Simulation summary

Calculations on Rb2PdOSe (Imm2, No. 44) with rev-vdW-DF2 yield an average volume per atom of 24.2 Å³ per atom.
Calculations on MgHg2Zn2Se5 (I-4m2, No. 119) with HSE06 yield a calculated band-gap energy of 1.09 eV.
Calculations on InAl3Sb2As2 (Cm, No. 8) (+0.8% biaxial strain in the (010) plane) with HSE06 yield an average volume per atom of 27.6 Å³ per atom.
With r2SCAN, we obtain for Sn5Si2C (Cmm2, No. 35) a calculated density of 5.388 g/cm^3, an average nearest-neighbor distance of 2.275 Å, a cell length a of 7.378 Å, a unit cell dimension b of 8.575 Å, a lattice parameter c of 6.448 Å and an average distance from the Sn site to its first coordination shell of 2.707 Å.
With optB88-vdW, we obtain for Ca4PCl5 (C2/m, No. 12) (on the lattice of Ca4PBr5) a calculated minimum direct band gap of 2.117 eV.
With PET-OMat-S (machine-learned potential), we obtain for SnSi2Ge3 (I-4m2) (remark: without LO-TO splitting) a highest optical phonon frequency at Γ of 371 cm-1.
With rMGGAC, we obtain for CsBrF2 (P63/mmc, No. 194) (remark: doubtful) a harmonic mean of the directional hole effective masses of 3.784 m0.
With HSE06, we obtain for Sc2Se2Te (Immm, No. 71) (at 4 GPa) a calculated band-gap energy of 1.02 eV.
Calculations on CaInAlTe4 (P4/nbm, No. 125) with HSE06 yield a calculated band-gap energy of 1.21 eV.
Calculations on NiAu (P4/nmm, No. 129) (at 8 GPa) with r2SCAN+rVV10 yield a calculated band-gap energy of 0.00 eV.
Calculations on SrNiSn2Ge (I4mm, No. 107) with PBEsol yield a (ρλ)_ab of 20.63 10⁻¹⁶ Ω m², a ρλ figure of merit for c-axis transport of 21.78 10⁻¹⁶ Ω m², a VRH Poisson's ratio of 0.286, a polycrystalline P-wave velocity of 4.159 km s⁻¹, an aggregate shear-wave velocity VS of 2.277 km s⁻¹ and a ΘD (elastic) of 269.4 K.
With r2SCAN, we obtain for K2Na2SSe (P4mm, No. 99) an average volume per atom of 27.3 Å³ per atom.
Calculations on HfV2S4Se2 (P-3m1, No. 164) with rVV10 yield an electronic density of states near the Fermi level (within about 0.2 eV) of 0.399 states/eV per atom, a spin polarization near the Fermi level of 82.85 %, a Hill-averaged shear modulus GH of 23.78 GPa, a modulus of elasticity (Hill average) of 59.66 GPa, a second-order elastic constant C11 of 118.4 GPa and a second-order elastic constant C12 of 34.74 GPa.
Calculations on NaHgSbSe4 (I-4, No. 82) with GAM yield a harmonic mean of the directional hole effective masses of 1.272 m0.
With MACE-MPA-0 (machine-learned potential), we obtain for Ag3VS3Se (R3m, No. 160) an average volume per atom of 29.3 Å³ per atom.
Calculations on LiBiTe2 (R-3m) with LDA (remark: without LO-TO splitting) yield a highest optical phonon frequency at Γ of 207 cm-1.
Calculations on Sn2Cd2STe2Se (Pm, No. 6) (on the lattice of Sn2Ge2STe2Se) with vdW-DF2 yield an electronic density of states near the Fermi level (within about 0.2 eV) of 0.091 states/eV per atom.
Calculations on TiNbGe (Pmmn) with HSE06 (remark: doubtful: it includes the strain energy of another functional's geometry) yield a formation energy per atom of -0.58 eV atom⁻¹.
With TM, we obtain for NbWMoSi6 (Fmm2, No. 42) an electronic density of states near the Fermi level (within about 0.2 eV) of 0.284 states/eV per atom.
With PBEsol, we obtain for AgAl5 (C2/m) an intrinsic resistivity at 300 K of 6.7 μΩ cm.
With SevenNet-0 (machine-learned potential), we obtain for TlPO4 (thallium(III) phosphate) (I-4, No. 82) (remark: doubtful: it relaxed to a cell whose proportions differ from the given one's by over 8%) a lowest zone-centre optic mode frequency (negative when imaginary) of 86.35 cm-1.
Calculations on AgAlGeSe4 (I-4, No. 82) with r2SCAN yield an isotropically averaged refractive index n(λ → ∞) of 2.641.
Calculations on WSnO4 (Pnna) (+0.75% biaxial strain in the (100) plane) with HSE06 yield a strain energy per atom of 0.851 meV atom⁻¹ and a ⟨σ∥⟩ (tension positive) of 1.338 GPa.
Calculations on Na2VI3F (Immm, No. 71) with r2SCAN yield a lowest zone-centre optic mode frequency (negative when imaginary) of -30.95 cm-1.